{"formula": "Cu₂AlBSe₄", "sg": "I-4, #82", "xc": "SevenNet-l3i5+D3(BJ) (machine-learned potential)", "elastic stiffness c44 [GPa]": 32.12, "Poisson's ratio (Hill)": 0.345, "longitudinal wave speed cL in a polycrystal [km s⁻¹]": 4.498, "S-wave velocity of the polycrystalline material [km s⁻¹]": 2.190, "Debye temperature derived from elastic moduli [K]": 274.6}
{"formula": "B₂NP", "sg": "P-4m2, #115", "case": "+0.8% biaxial strain in the (001) plane", "xc": "GGA-PBEsol", "volume per atom [Å³ per atom]": 8.7}
{"formula": "CsZn₂BO₃Cl₂", "sg": "R32, #155", "xc": "GGA-PBEsol", "elastic stiffness c13 [GPa]": 21.49, "elastic stiffness c33 [GPa]": 30.93, "elastic stiffness c44 [GPa]": 7.35, "Poisson's ratio (Hill)": 0.328, "longitudinal wave speed cL in a polycrystal [km s⁻¹]": 4.095, "S-wave velocity of the polycrystalline material [km s⁻¹]": 2.073}
{"formula": "HfTiOS", "sg": "P6₃mc, #186", "xc": "MACE-MPA-0 (machine-learned potential)", "remark": "doubtful: it relaxed to a cell whose proportions differ from the given one's by over 8%", "G_VRH [GPa]": 59.33, "isotropic Young's modulus in the Voigt–Reuss–Hill (VRH) scheme [GPa]": 156.7, "elastic stiffness c11 [GPa]": 202.7, "elastic stiffness c12 [GPa]": 92.26, "elastic stiffness c13 [GPa]": 120.7, "elastic stiffness c33 [GPa]": 259.3}
{"formula": "MgZnS₂", "sg": "I-42d, #122", "case": "+3% uniaxial strain along [110], other dimensions held", "xc": "r²SCAN", "remark": "without LO-TO splitting", "highest optical phonon frequency at Γ [1/cm]": 338}
{"formula": "Hf₃MoCN₃", "sg": "Pm-3m, #221", "xc": "r²SCAN", "lowest optical-branch frequency at the BZ center (negative for an imaginary mode) [1/cm]": 78.92}
{"formula": "HgAlInSe₄", "sg": "I-4, #82", "xc": "GGA-PBEsol", "elastic stiffness c33 [GPa]": 45.09, "elastic stiffness c44 [GPa]": 25.35, "highest Gamma-point phonon wavenumber of the calculated cell [1/cm]": 359.1, "alloy formation enthalpy from the I-4 parent compounds HgIn₂Se₄ and HgAl₂Se₄ [meV/atom]": 0.948, "Poisson's ratio (Hill)": 0.282, "longitudinal wave speed cL in a polycrystal [km s⁻¹]": 3.063}
{"formula": "Pt2SSe", "sg": "P-4m2", "case": "-3% uniaxial strain along [110], other dimensions held", "xc": "HSE", "remark": "without LO-TO splitting", "highest optical phonon frequency at Γ [1/cm]": 455}
{"formula": "VSi₄C₅", "sg": "P3m1, #156", "xc": "vdW-DF-cx", "average DOS within approximately ±0.2 eV of the Fermi level [states/eV per atom]": 0.250, "spin polarization near the Fermi level [%]": -16.64, "largest atomic spin magnetic moment [μB]": 0.486}
{"formula": "beryllium monoxide (BeO)", "sg": "P4₂/mnm, #136", "case": "+2% uniaxial strain along [110]", "experiment": "unstrained BeO (bromellite, P63mc): highest zone-centre phonon 1097 cm⁻¹ (Raman)", "xc": "HSE", "remark": "without LO-TO splitting", "highest optical phonon frequency at Γ [1/cm]": 996}
{"formula": "Ag₂HgBr₂I₂", "sg": "P1, #1", "xc": "PBEsol+D3(BJ)", "hole effective mass (harmonic mean over directions) [m0]": 0.570}
{"formula": "W₃ZnCd₂Al₆", "sg": "Fmmm, #69", "xc": "HSE", "volume per atom [Å³ per atom]": 15.7}